MgTiMoSe4 (Cm) by DFT (r2SCAN) → volume 20.1 Å³ per atom
Fe3GaGe2 (P6/mmm) by r²SCAN, Reuss's bound at 300 K → Reuss bulk modulus at 300 K by r2SCAN 119.6 GPa
Y5TeS5 (C2/m) by DFT (r2SCAN) → density 4.49 g/cm³, energy above competing phases 115 meV/atom, cohesive energy 5.55 eV/atom, states at Fermi level 0.35 per eV per atom
Mn2SiO4 (I-42d) by DFT (r2SCAN) → shear modulus 26 GPa, Young's modulus 74 GPa [expt.: Mn2SiO4 (olivine, Pnma): shear modulus 54 GPa (single crystal, 298 K, isotropic average)]